Compound & Space group & Method & Remark & E_form [eV per atom] \\
\hline
YMn2Ga2 & P4/nmm & DFT (r2SCAN) & doubtful: it includes the strain energy of another functional's geometry & -0.33 \\
ordered SrTe0.8Se0.2 & C2/m & vdW-DF2 & doubtful: it includes the strain energy of another functional's geometry & -2.02 \\
CaPbZn2O2S2 & P3m1 & rev-vdW-DF2 & - & -1.55 \\
MgZn2HgSe4 & Aem2 & DFT (PBEsol) & - & -0.68 \\
Cd2Hg2SeTe3 & R-3m & optB88-vdW & doubtful: it includes the strain energy of another functional's geometry & -0.23 \\
Ca3BiClBr2 & P4/mmm & SCAN & - & -1.94 \\
CsScS2 & P63/mmc & DFT (PBEsol) & - & -1.78 \\
Ta2NbB6 & R-3m & PET-OMat-S (machine-learned potential) & - & -0.66 \\
IrSi2 & C2/m & DFT (r2SCAN) & - & -0.50 \\
Ti2ZrRuN4 & P-6m2 & r2SCAN-L & - & -0.98 \\
NaNCO & Cm & rVV10 & - & -1.03 \\
KAgH3 & I4/mmm & PET-OMat-S (machine-learned potential) & - & -0.01 \\